Calculated properties

Q: What does hybrid DFT (HSE06) give for NaOsBr₅ (C2/c)?
A: The calculated least direct gap is 1.26 eV.

Q: What does hybrid DFT (HSE06) give for C₂H₈CdCl₃N (P2₁/c)?
A: The calculated least direct gap is 5.63 eV and the calculated band gap with spin-orbit coupling is 5.62 eV.

Task: estimate the hybrid DFT (HSE06) result for C8H6Cl2CuN2 (C2/m).
Answer: calculated least direct gap 2.89 eV

Q: What does hybrid DFT (HSE06) give for PbMnF₆ (Fm3̄m)?
A: The calculated least direct gap is 3.88 eV and the calculated band gap with spin-orbit coupling is 3.75 eV.

Q: What does hybrid DFT (HSE06) give for Tl₂SnBr₆ (I4/m)?
A: The calculated least direct gap is 2.53 eV, the calculated band gap with spin-orbit coupling is 2.24 eV and the calculated least direct gap with spin-orbit coupling is 2.41 eV.

Task: estimate the hybrid DFT (HSE06) result for Na2Ce3Br8 (P1).
Answer: calculated least direct gap 0.72 eV

Task: estimate the GW (G₀W₀@r2SCAN) result for Ag₂CdSiTeS₃ (Cm).
Answer: calculated least direct gap 1.86 eV, quasiparticle weight at valence top 0.77, quasiparticle weight at conduction bottom 0.80, calculated band gap with spin-orbit coupling 1.66 eV and calculated least direct gap with spin-orbit coupling 1.83 eV

Q: What does hybrid DFT (HSE06) give for C₁₁H₁₃N₅O₆ (P1̄)?
A: The calculated least direct gap is 3.16 eV and the calculated band gap with spin-orbit coupling is 3.16 eV.

Task: estimate the hybrid DFT (HSE06) result for ZnVF6 (P-1).
Answer: calculated least direct gap 3.27 eV

Q: What does hybrid DFT (HSE06) give for MnAmSbO₆ (P3̄1c)?
A: The calculated least direct gap is 2.41 eV.

Task: estimate the hybrid DFT (HSE06) result for CuNiPdO₄ (Imma).
Answer: calculated least direct gap 1.34 eV

Task: estimate the r2SCAN+rVV10 result for C₁₆H₂₈N₆O₁₆U₂ (P1̄).
Answer: calculated least direct gap 2.02 eV and calculated band gap with spin-orbit coupling 1.83 eV